| compound | case | theory | remark | ²⁹Si isotropic hyperfine coupling constant [MHz] | b(²⁹Si) (A∥ = a + 2b) [MHz] |
|---|---|---|---|---|---|
| diamond cubic Si | hafnium interstitial (Hfᵢ), charge +1, spin 3/2, about Td symmetry, nucleus: Si with 4 Si at 2.36 Å, 8.06 Å from the atom with the most spin, mean of 24 alike | HSE | the isotropic part lacks core polarization | -2.36 | -0.07 |